First-principles data

Ni(CH2CHCH2)Cp adsorbed on Ni-terminated δ-Ni2Si(100) (axes b < a < c) precovered with 1.9 CH2CHCH2 per nm², simulation cell of 1.05 nm² in the surface plane by RPBE//rev-vdW-DF2 (remark: the same calculation in rev-vdW-DF2 missed its lab check on clean surfaces; it binds differently on the clean surface) -> shift in adsorption energy vs. the clean surface (positive if weaker) 1.85 eV
diamond-cubic Ge (Fd-3m), Ga on Ge's site next to interstitial F, at the measured lattice, charge 0, C1 but nearly Cs symmetry, atom: the defect's F, with 1 Ge and 1 Ga as neighbours by r²SCAN -> Ge-F-Ga angle 143 deg